First-principles data

At the HSE06 hybrid DFT level, W substituting for Si near the interface of SiO2 on Si3N4 (z = 1.2 Å into a-SiO2 (z = 0 at interface 2), bonding neighbors: 1 N, 3 O) (remark: one site in one model; one charge is only metastable; this method missed its lab check) shows a thermodynamic charge-state transition energy (+2/+1) measured from the valence band top of amorphous Si3N4 of -0.36 eV, a separation between the amorphous Si3N4 conduction-band edge and the +2/+1 trap level, E_C − E_t of 4.80 eV, a thermodynamic charge-state transition energy (+2/+1) measured from the valence band top of amorphous SiO2 of 1.98 eV and a separation between the amorphous SiO2 conduction-band edge and the +2/+1 trap level, E_C − E_t of 5.49 eV.